First-principles data

B8O (Cm) by the RPA on the rivals' mixture (on r2SCAN's orbitals) → E_RPA(compound) − E_RPA(competing phases) 23 meV per atom